Computed values

r²SCAN predicts that the (2 1 1) ZrFe4Si2 surface in Pnnm has a surface energy of 2.1 J/m2.